First-principles data

[RPBE on rescaled r2SCAN geometries] Mo (Im-3m), F-N pair (F off-centre on a vacant Mo site and interstitial N), 108-site supercell (remark: not checked against measurements; may include binding to the vacancy beside F; the interaction reaches far, so further shells and periodic images may matter; only an order of magnitude, with no vibrational entropy): log10 of the equilibrium association constant K = [XY]/([X][Y]) in dilute solution at 100 °C (pair and free-solute concentrations per host atom) = 22.8, log10 of the equilibrium association constant K = [XY]/([X][Y]) in dilute solution at 400 °C (pair and free-solute concentrations per host atom) = 12.4
[PBEsol on rescaled r2SCAN geometries] Cu (Fm-3m), Co-H pair (Co on Cu's site and interstitial H), 108-site supercell (remark: not checked against measurements; only an order of magnitude, with no vibrational entropy): log10 of the equilibrium association constant K = [XY]/([X][Y]) in dilute solution at 100 °C (pair and free-solute concentrations per host atom) = 3.6, log10 of the equilibrium association constant K = [XY]/([X][Y]) in dilute solution at 400 °C (pair and free-solute concentrations per host atom) = 2.4